Within r2SCAN, an O atom (neighbours Ga at 1.87 Å (which has 4 O), Ga at 1.94 Å (5 O), Zn at 1.99 Å (6 O), Ga at 2.17 Å (4 O); 2.43 Å from the defect) at interstitial H (charge -1; as H on metal; nearest metals Ga at 1.6 Å, Ga at 2.2 Å, In at 2.2 Å, Ga at 2.8 Å and Zn at 3.0 Å) in a-InGaZnO4 cooled at a rate of 270 × 10¹² K/s (remark: not checked against measurements; a learned potential made the glass; usually not the lowest form at this charge; without the cell's charged background, about 0.2 eV higher per unit of positive charge; with the core hole its sign may differ) is found to have an initial-state O 1s binding-energy shift (relative to its element's mean in the defect-free film) of -0.08 eV and an initial-state O 1s binding-energy shift (relative to the same atom without the defect) of -0.76 eV.